DFT results

## C8H6N2O2Se4 [P-1]
rev-vdW-DF2 results
remark: doubtful
electron band mass: 0.64 m_0

## intermetallic BaZrIrAl [F$\bar{4}$3m, #216]
HSE06 results
electron band mass: 0.22 m_0

## Sr$_4$Bi$_2$Se (strontium bismuth selenide) [I4/mmm, #139]
r2SCAN results
electron band mass: 0.09 m_0

## Na$_2$MgGeS$_4$ [I$\bar{4}$2m, #121]
HSE06 results
electron band mass: 0.56 m_0

## Cu$_2$ZnSnO$_4$ (copper zinc tin oxide) [P1, #1]
r2SCAN results
electron band mass: 0.50 m_0

## SnCl$_2$F [I4/mmm, #139], at 6 gigapascals
r2SCAN results
electron band mass: 0.24 m_0

## Ag$_3$NO$_3$Se [R3c, #161], +0.5% [1$\bar{1}$00] uniaxial strain
r2SCAN results
electron band mass: 0.47 m_0

## Li$_2$BaSiO$_4$ [I$\bar{4}$2m, #121], under biaxial strain of -1% in the (100) plane
HSE06 results
electron band mass: 0.52 m_0

## InScZnO$_4$ (indium scandium zinc oxide) [R3m, #160], under biaxial strain of -1% in the (0001) plane
revTPSS results
electron band mass: 0.25 m_0

## PdSBr [C2/m, #12]
TASK results
remark: doubtful
electron band mass: 0.75 m_0

## BiInS$_3$ (bismuth indium sulfide) [R3m, #160]
HISS+SOC results
electron band mass: 0.34 m_0

## Al5PSb4 [R3m], +1% biaxial strain in the (0001) plane
OFR2 results
electron band mass: 0.15 m_0

## Cs2N3Cl [P4/mbm]
rSCAN results
electron band mass: 0.74 m_0

## Sr$_2$ZrPdO$_6$ (strontium zirconium palladium oxide) [Fm$\bar{3}$m, #225]
PBEsol results
remark: doubtful
electron band mass: 0.38 m_0

## Zn2GeSn3O6 [Cm]
AM05+U results
electron band mass: 0.60 m_0

## SrMoTeO$_6$ [P312, #149]
HSE06 results
electron band mass: 1.91 m_0

## Tl$_2$PbBr$_4$ (thallium lead bromide) [C2/m, #12], -3.6% [100] uniaxial strain
GLLB-SC results
electron band mass: 0.35 m_0

## C$_3$ClN [P2$_1$/m, #11], at 3 gigapascals
LDA results
electron band mass: 0.99 m_0

## CSe$_2$ [P4$_2$/mnm, #136]
LDA results
remark: doubtful
electron band mass: 1.39 m_0

## Li$_3$VO$_4$ (lithium vanadium oxide) [P2/c, #13], -3% [010] uniaxial strain
r2SCAN results
electron band mass: 3.26 m_0

## Ga$_6$AlPSb$_6$ [Imm2, #44], under biaxial strain of -1% in the (001) plane
r2SCAN results
remark: doubtful
electron band mass: 0.06 m_0

## tetragonal ZrO$_2$, shear strain of +2.25% between the [100] and [001] directions
r2SCAN results
electron band mass: 0.83 m_0

## alpha-cristobalite GeO$_2$
LDA results
electron band mass: 0.41 m_0

## 6H-SiC [P6$_3$mc, #186], shear strain of +3.6% between the [11$\bar{2}$0] and [1$\bar{1}$00] directions
GFN1-xTB (tight binding) results
electron band mass: 0.61 m_0
observed: unstrained SiC (6H, P63mc): electron mass = 0.69 m_e

## triclinic Ag$_2$Mo$_2$O$_7$, under biaxial strain of +1% in the (100) plane
r2SCAN+rVV10 results
remark: doubtful
electron band mass: 2.06 m_0

## Ga$_3$BP$_4$ [Amm2, #38]
SCAN+rVV10 results
electron band mass: 0.42 m_0

## Ba$_2$Al$_2$O$_5$ (barium aluminum oxide) [P4/mmm, #123]
r2SCAN results
electron band mass: 0.68 m_0

## SiN2 [Pa-3]
LDA results
remark: doubtful
electron band mass: 0.52 m_0

## PbCa3O4 [Pm-3m]
LDA results
electron band mass: 0.71 m_0

## wolframite-type ZnWO$_4$, +2% biaxial strain parallel to (010), zero out-of-plane strain
PBEsol results
electron band mass: 1.53 m_0

## C4MnNS5 [C2/c]
rVV10 results
electron band mass: 2.04 m_0

## C$_{18}$H$_{10}$I$_2$N$_2$ [P2$_1$/c, #14]
r2SCAN+D3(BJ) results
remark: doubtful: two programs disagree under rVV10
electron band mass: 3.53 m_0